Computed values

PET-MAD-S 1.6 (machine-learned potential) gives CdSe [Fm-3m] (+1% biaxial strain in the (001) plane) a total energy per atom referenced to zero strain of 1.641 meV atom⁻¹ and an average in-plane stress (tensile positive) of 1.124 GPa.
hybrid DFT (HSE06) gives La2CrMoO8 [C2, no. 5] (+1% axial strain in the [001] direction) (remark: doubtful) a total energy per atom referenced to zero strain of 0.241 meV atom⁻¹ and a σ (uniaxial, tension positive) of 0.702 GPa.
DFT-PBEsol predicts that calcium pyrovanadate [P-1, no. 2] (-1.5% axial strain in the [010] direction) has a total energy per atom referenced to zero strain of 1.009 meV atom⁻¹ and a σ (uniaxial, tension positive) of -1.645 GPa.
BEEF-vdW predicts that Tl2Pb2S3 [C2/m, no. 12] (+1% biaxial strain parallel to (001)) has a total energy per atom referenced to zero strain of 0.987 meV atom⁻¹ and an average in-plane stress (tensile positive) of 0.537 GPa.
DFT-PBEsol gives TiSi3C4 [Amm2, no. 38] (-2% biaxial strain parallel to (001)) a total energy per atom referenced to zero strain of 9.552 meV atom⁻¹ and an average in-plane stress (tensile positive) of -7.068 GPa.
DFT-PBEsol gives Sr2GeO4 [Ama2] (-3% biaxial strain in the (010) plane, other dimensions held) a total energy per atom referenced to zero strain of 18.02 meV atom⁻¹ and an average in-plane stress (tensile positive) of -6.820 GPa.
PET-MAD-S 1.6 (machine-learned potential) gives MgZn2O3 [I4/mmm] (+0.75% biaxial strain in the (001) plane) a total energy per atom referenced to zero strain of 0.891 meV atom⁻¹ and an average in-plane stress (tensile positive) of 1.949 GPa.
DFT (r2SCAN) gives Hg2Zn3SSe4 [R3m, no. 160] (+3.6% biaxial strain parallel to (11-20)) a total energy per atom referenced to zero strain of 20.41 meV atom⁻¹ and an average in-plane stress (tensile positive) of 3.615 GPa.
DFT (r2SCAN) predicts that LaYO4 [P1, no. 1] (+4.5% (010) biaxial strain, out-of-plane dimension fixed) has a total energy per atom referenced to zero strain of 39.42 meV atom⁻¹ and an average in-plane stress (tensile positive) of 8.819 GPa.
DFT (r2SCAN) predicts that trigonal silver dicyanamide (applied [0001]–[11-20] shear of +4.5%) has a total energy per atom referenced to zero strain of 0.254 meV atom⁻¹ and a shear stress component of 0.127 GPa.
revTPSS gives ordered AlP0.75As0.25 [P-4m2, no. 115] (-0.8% axial strain in the [100] direction) a total energy per atom referenced to zero strain of 0.525 meV atom⁻¹ and a σ (uniaxial, tension positive) of -0.981 GPa.
N12 predicts that MgPb3Sn2Se6 [P3m1, no. 156] (applied [11-20]–[1-100] shear of +1.8%) has a total energy per atom referenced to zero strain of 0.675 meV atom⁻¹ and a shear stress component of 0.455 GPa.
DFT (LDA) predicts that chalcopyrite BeGeN2 (+0.8% biaxial strain parallel to (100)) has a total energy per atom referenced to zero strain of 1.215 meV atom⁻¹ and an average in-plane stress (tensile positive) of 2.764 GPa.
PET-OMAD-S (machine-learned potential) gives PtAg3 [Pm-3m, no. 221] (+2% biaxial strain parallel to (111)) a total energy per atom referenced to zero strain of 8.301 meV atom⁻¹ and an average in-plane stress (tensile positive) of 3.981 GPa.
hybrid DFT (HSE06) gives La2AgAuIn2Ga4 [C2, no. 5] (+1.6% biaxial strain parallel to (001)) (remark: doubtful) a total energy per atom referenced to zero strain of 5.271 meV atom⁻¹.
rigid-ion Morse (force field) gives Ba2Sn3O8 [C2/m, no. 12] (-0.75% biaxial strain parallel to (001)) a total energy per atom referenced to zero strain of 0.788 meV atom⁻¹ and an average in-plane stress (tensile positive) of -1.039 GPa.